Simulation summary

ωB97M-V//ωB97X-D3(BJ) gives gaseous Rh(iPr-amd)(CO)2 (name: dicarbonyl(N,N'-diisopropylacetamidinato)rhodium) a rhodium 4d content of the orbital containing the added electron in the relaxed negative ion of 31 %, a carbon 2p content of the orbital containing the added electron in the relaxed negative ion of 30 %, an oxygen 2p content of the orbital containing the added electron in the relaxed negative ion of 11 %, a carbon 2s content of the orbital containing the added electron in the relaxed negative ion of 10 %, a nitrogen 2p content of the orbital containing the added electron in the relaxed negative ion of 6 % and an excess-electron orbital weight outside the occupied free-atom shells (relaxed anion) of 9 %.
HSE06 at r²SCAN's lattice predicts that C on O's site next to Si on Hf's site in monoclinic HfO2 (space group P21/c) (charge +4, at a 3-fold site of O, C1 symmetry, local vibrational mode: the 3rd highest of 3) (remark: its lab check passed, but had no case like this; may lie within the host's longitudinal optical band) has a vibrational frequency in the harmonic approximation of 878 cm-1.
r²SCAN+rVV10 gives perovskite LaScO3 ((001) film at -2% biaxial strain, space group P21/m) (remark: not checked against measurements) an energy cost of straining the stress-free cell of 51.2 meV per formula unit and an average in-plane stress σ$_{avg}$ (> 0 for tension) of -6.4 GPa.
rev-vdW-DF2 predicts that AlH3(NMe3) adsorbed on Ru(0001), with a quarter layer of O in hcp hollows (2×2) (coverage 0.99 per nm², reacted: split into AlC3H11N (on O and Ru) and H (on Ru), 1 Al-H bond opened) (remark: not checked against measurements; other products may be lower) has an adsorption energy with surface reaction, referenced to the gas-phase molecule (exothermic negative) of -3.78 eV.
r²SCAN + defect scattering theory gives Cr substituting for Al in scandium trialuminide (space group Pm-3m) (remark: not checked against measurements; the functionals differ widely) a residual resistivity per atomic percent in the dilute limit of 12.0 μΩ cm per at.%.
B2GP-PLYP-D3(BJ)//ωB97X-D3(BJ) gives the F-loss channel forming GeF$_2$(OH)⁻ in DEA to gaseous GeF$_3$(OH) (remark: not checked against measurements) a thermodynamic threshold energy at 0 K of 2.05 eV.
r²SCAN+rVV10 predicts that one N2 molecule in phosphosilicate glass (P/Si molar ratio 0.125, simulated as Si$_{32}$P$_4$O$_{74}$) (TS at one cell's bottleneck, 9 Si/1 P/10 O ring, center 2.15 Å from nearest undisplaced glass atom, min. contact N–O 2.56 Å) (remark: the glass is a bond-switching model) has an ω$_{harm}$ of the guest (highest mode, fixed host) of 2490 cm-1, a 2nd highest harmonic eigenfrequency of the guest with the glass immobilised of 290 cm-1, a 3rd highest harmonic frequency from the guest-only partial Hessian of 290 cm-1, a harmonic vibrational frequency of the guest's 4th highest mode with the glass atoms frozen of 170 cm-1 and a harmonic vibrational frequency of the guest's 5th highest mode with the glass atoms frozen of 160 cm-1.
HSE gives interstitial In diffusion in 3C-carborundum (space group F-43m) (path: the lowest for long-range travel, charge +3) (remark: not checked against measurements) a lowest principal value of the elastic dipole difference, saddle point minus orientation-averaged ground state (positive = expansive) of -8.9 eV, a second-largest eigenvalue of the migration dipole tensor P$_{sad}$ − ⟨P$_{gs}$⟩, ground state averaged over its orientations, positive sign for dilation of -5.0 eV and a ΔP$_{max}$, largest principal elastic dipole of the transition state after subtracting the orientation-averaged ground-state dipole (positive for dilatation of the crystal) of 22.7 eV.
r²SCAN+rVV10 predicts that wurtzite Al0.67Sc0.33N with In on 4.17% of the cation sites (stress-free, one quasi-random Al30Sc16In2N48 cell, lowest unconstrained path found for polarization reversal in 48 formula units) (remark: not checked against measurements) has a ferroelectric switching barrier of 66.9 meV per formula unit.
PBEsol on rescaled r²SCAN geometries (VASP) gives Al-site Y at the (111) ISF in aluminum monophosphide (space group F-43m) (0 charge state, referenced to the corresponding site in the bulk) (remark: not checked against measurements) a site energy ΔE in a hexagonal (h) stacking environment, 0.4 Å from the centre of the planar defect towards the cation-terminated face of -0.137 eV and a site energy at 2.8 Å from the fault center toward the anion face (hexagonal stacking) of -0.032 eV.
HISS gives self-trapped holes (a peroxide at charge +2) in amorphous Ga-Zn oxide (Ga:Zn = 5:1) (on atoms within a few Å of an O site at the top of the valence band, originally bonded to Ga at 1.81 Å, Zn at 1.88 Å, Zn at 1.96 Å) (remark: a learned potential made the glass; not checked against measurements, and a related check on crystals missed; a single hole may be bound too weakly; one site in one model) an effective electron–electron correlation energy U of 0.41 eV.
ωB97M-V//ωB97X-D3(BJ) gives the gas-phase insertion MoO2I2 + SiH2 → MoO2(SiH2I)I (remark: this method missed its lab check on transition metals' reaction enthalpies; a species has a lower, rearranged form; the bond is only partly broken in the product) an enthalpy change of the reaction at 298 K of -189.9 kJ/mol, a ΔG$_{rxn}$ (100 °C, 1 bar) of -130.6 kJ/mol, a ΔG$_{rxn}$ (200 °C, 1 bar) of -114.3 kJ/mol, a ΔG$_{rxn}$ (300 °C, 1 bar) of -98.2 kJ/mol and a ΔG$_{rxn}$ (400 °C, 1 bar) of -82.2 kJ/mol.
HSE predicts that a-InGaZnO (In:Ga:Zn = 1:4:1) with one O atom replaced by N (O site, d(Ga–O) = 1.88, 1.89, 2.00 Å in the defect-free cell, E$_F$ = E$_{CBM}$, chemical potentials from ½N$_2$ and ½O$_2$) (remark: a learned potential made the glass; not checked against measurements, and a related check on crystals missed; one site in one model; may include the glass's own relaxation) has an E$_{form}$, charge state -1 of 3.36 eV.
r²SCAN + transition-state theory with r²SCAN vibrations predicts that adsorbed atomic W on the W(310) surface (bcc phase) (ideal, unreconstructed surface) (remark: this method missed its lab check) has a decimal logarithm of the defect diffusivity in cm²/s for surface migration along [001] at 300 °C of -21.1, a log10 surface mass diffusivity δD [cm³/s], [001] direction, 100 °C of -42.7, a log10 surface mass diffusivity δD [cm³/s], [001] direction, 300 °C of -31.3 and a log10 surface mass diffusivity δD [cm³/s], [001] direction, 400 °C of -28.2.
r²SCAN+rVV10 on rescaled r²SCAN geometries gives interstitial N in Al (space group Fm-3m) (most stable site, N next to 4 Al, N taken from N2 gas) (remark: the same calculation in r2SCAN missed its lab check on heats of solution) an E$_{sol}$ (no ZPE) of -0.92 eV and a ZPE-corrected solution energy (ZPE from r2SCAN) of -0.89 eV.
ωB97M-V//r²SCAN+rVV10 gives the reaction OH* + AcOH → OAc* + H2O (AcOH = acetic acid) on amorphous SiO$_2$ with a methylated surface, used as a model of SiOCH, having 2.8 Si-CH$_3$ and 1.4 OH per square nanometer (cell footprint 1.45 nm²) (remark: r2SCAN+rVV10 missed its lab check on barriers; a lower, reacted state exists; one patch of a glass that a learned potential made; the slab may have a lower form) an activation energy from the adsorbed state of 0.94 eV.
B3LYP-D4/C-PCM with 12 explicit outer waters predicts that aqueous-phase [Co(C$_3$H$_5$NO$_2$S)(H$_2$O)$_3$] (octahedral, quartet, ligand bound by 1 amine N, 1 carboxyl O and 1 thiol S; ligand, in any protonation state: L-cysteinate) has an average Co–N(amine) bond length of 2.140 Å, an avg. d(Co–O_carboxyl) of 2.204 Å, a mean bond length from Co to the ligand's thiol S of 2.445 Å, a mean cobalt–oxygen distance for inner-sphere water ligands of 2.174 Å, a number of hydrogen bonds accepted from the solute by outer-shell water molecules of 7 and a number of solute–outer water hydrogen bonds with the solute as acceptor of 7.
r²SCAN-D4//ωB97X-D3(BJ) gives the gas-phase electron–GeH$_2$F$_2$ collision process yielding the GeH$_2$F⁺ fragment ion, a neutral F atom and 2 free electrons (remark: not checked against measurements) a thermodynamic threshold energy at 0 K of 13.83 eV.
RPBE//rev-vdW-DF2 predicts that Ni(cyclo[CCHCHCHCH])Cp adsorbed on Al/Ni-terminated NiAl(110) (remark: the same calculation in rev-vdW-DF2 missed its lab check) has a formation energy relative to Ni(s), CH$_4$(g) and H$_2$(g) of 14.01 eV.
r²SCAN+rVV10 gives a C atom (bonded to 2 H and 2 C; one of 2 alike) of gaseous di-sec-butylamine (HNsBu2) (single molecule in vacuum) a smallest bonded C–H distance of 1.09 Å, a C-H bond length (max) of 1.10 Å, a shortest C–C bond length of 1.52 Å and a C-C bond length (max) of 1.53 Å.
LAK on r²SCAN geometries predicts that an H atom (neighbours Zn at 1.73 Å (which has 4 O), In at 1.87 Å (5 O); nearest O at 2.46 and 2.60 Å) at interstitial H (charge -1; as H on metal; nearest metals Zn at 1.7 Å, In at 1.9 Å, Zn at 2.6 Å, Ga at 2.8 Å and Ga at 3.0 Å) in a-InGaZnO$_4$ (cooling rate 270 K/ps) (remark: such values missed their lab check, which had only other elements; a learned potential made the glass; usually not the lowest form at this charge) has a ²H quadrupole coupling constant C_Q of 0.059 MHz and a η (EFG) of 0.28.
PBE0-D3(BJ) gives the gas-phase reaction Rh(MeCp)(C2H4)2 + H2 → RhH(C2H4)2 + MeCpH (remark: not checked against measurements; the saddle lies below the separated products; oxidative addition wasn't searched) an enthalpy of activation at 298 K (one step, relative to separated reactants) of 153.7 kJ/mol and an entropy of activation at 298 K and 1 bar (elementary step, from separated reactants) of -111 J/(mol K).
optB88-vdW//rev-vdW-DF2 gives HBr* dissociation to Br* and H* on the Al-terminated Al$_3$Ti(110) surface (remark: not checked against measurements) a ΔE$_{rxn}$ (species adsorbed separately) of -1.43 eV.
harmonic transition-state theory on optB88-vdW//rev-vdW-DF2 predicts that the loss of one H atom from adsorbed CH$_3$C(CH$_3$)NH to the Co/Si-terminated CoSi(100) surface, leaving CH$_3$C(CH$_3$)N* and H* (remark: the same calculation in rev-vdW-DF2 missed its lab check on barriers) has a log10 of the rate constant of the forward reaction in s⁻¹ at 200 °C of 4.1, a log10 of the rate constant of the forward reaction in s⁻¹ at 300 °C of 5.9, a log10 of the rate constant of the forward reaction in s⁻¹ at 400 °C of 7.2, a log10 of the reverse rate constant in s⁻¹ at 300 °C, per site at unit coverages of 4.0 and a log₁₀ of the surface reaction probability per collision from the gas phase at 300 °C of 0.0.
r²SCAN+rVV10 predicts that the reaction Al* + ZrCl4(g) → [1 Zr in Al's place, with 1 Cl adsorbed]* + AlCl3(g) at a top Al atom (originally bonded to 3 O) on uncovered amorphous Al$_2$O$_3$ surface (simulation cell with a 1.11 nm² cross-section parallel to the surface) (remark: not checked against measurements; one patch of a glass that a learned potential made) has a conversion reaction energy of -0.05 eV.
HSE gives P42/nmc tetragonal ZrO$_2$, La on 6.25% of cation sites, compensating O vacancies on 1.56% of O sites (fully relaxed, single Zr$_{30}$La$_2$O$_{63}$ SQS) (remark: not checked against measurements; the tetragonal cell is distorted, and is tetragonal only on average) a calculated bandgap energy (counting any defect levels) of 5.61 eV.
HSE gives silicon atom replacing selenium in a free-standing 2H-MoSe$_2$ monolayer (remark: such sites, shapes and spins missed their lab check) a total spin magnetization for charge state +1 of 1 Bohr magnetons, a Si–Mo bond length to the nearest neighbor (q = +1) of 2.37 Å, a Bader charge on Si (q = +1) of 0.40 e, a total spin magnetization for charge state 0 of 0.0 Bohr magnetons, a Si–Mo bond length to the nearest neighbor (q = 0) of 2.36 Å and a Bader charge on Si (q = 0) of 0.43 e.
r²SCAN gives As substituting for La in hexagonal lanthanum sesquioxide a QTAIM charge of the As atom with the defect in the +2 charge state of 2.80 e and a QTAIM charge of the As atom with the defect in the 0 charge state of 1.71 e.
r²SCAN+rVV10 with PBEsol's Born charges and ε∞ gives the perovskite polymorph of BaTiO$_3$ ((001) epilayer, biaxial strain 0%, SG R3m, pseudocubic a ≤ b, single domain, T = 0 K, const. strain) (remark: this method missed its lab check; the cell is polar, so this may be a frozen ferroelectric's response) a mean static dielectric constant ε$_0$ of 49.3, a static dielectric constant perpendicular to the film of 48.4, a static κ along the a axis of 49.7, a static ε$_r$ along b of 49.7 and a total (ionic + electronic) dielectric constant in the c direction of 48.4.
HSE gives a regular In-O bond near the interface of amorphous Al2O3 on amorphous InGaZnO4 (3.3 Å into the amorphous InGaZnO4 from interface 2, total charge 0, reaction: In-O + HF → In-F + H-O) (remark: one path at one site in one model; not checked against measurements) a final-state energy relative to the isolated neutral site and gas-phase HF of -0.54 eV.
rev-vdW-DF2 predicts that an ordered monolayer of the carboxylic acid C5H10O2 (R-COOH → RCOO* + ½ H2, R = butyl) on pristine (110) facet of Ta (4.35 × 10¹⁴ molecules/cm², 1 per cell) (remark: not checked against measurements; a carboxylate has bent over, and binds through its carbon too) has a reaction energy per molecule relative to the uncoated surface and gas-phase molecules (negative = favorable) of -3.57 eV and an areal reaction energy ΔE/A (uncoated surface and gas as reference, ΔE < 0 favorable) of -15.5 eV/nm².
LAK on r²SCAN geometries predicts that a hydroxyl's H at interstitial H (charge +1) in amorphous oxide with a metal composition of In:Ga:Zn = 1:1:2 (remark: such values missed their lab check, which had only other elements; a learned potential made the glass; some sites include a lasting rearrangement of the glass) has a mean magnitude of the ²H quadrupolar coupling constant C_Q over the 6 sites whose O is bonded to 1 In and 2 Zn of 0.246 MHz.